Formula	Symmetry	Case	Functional	Result
rhombohedral magnesium mercury telluride (MgHg₆Te₇)	No. 160	-	DFT-HSE06	theoretical bandgap 0.17 eV
cubic CuBC₄N₄	No. 215	+2% biaxial strain in the (110) plane, other dimensions held	DFT-HSE06	theoretical smallest direct gap 4.858 eV; strain energy 4.150 meV/atom; mean in-plane stress σ_∥ (positive = tensile) 2.305 GPa
triclinic mercury gallium bromide (HgGaBr₄)	No. 2	+4.5% biaxial strain in the (001) plane	evGW0@PBEsol	theoretical smallest direct gap 4.485 eV
H₂CoO₂	-	ultrathin sheet, spins parallel	mBEEF	average DOS within approximately ±0.4 eV of the Fermi level 0.569 states/eV per atom; spin polarisation near the Fermi level -99.85 %; largest local magnetic moment (spin contribution) 2.702 μB